First-principles data

r²SCAN on HSE06 geometries run on wurtzite aluminum nitride (space group P63mc, hexagonal), Pd atom occupying an Al lattice site, charge -2, spin 1/2, about Cs symmetry, nucleus: Pd with 4 N at 2.15 to 2.31 Å, part of the defect and with the most spin (remark: transition-metal guests' couplings missed their lab check; the orbital term is left out, and may be large) finished: isotropic hyperfine constant a_iso of palladium-105 = 89.1 MHz, b(¹⁰⁵Pd) [A∥ = a + 2b] = -36.3 MHz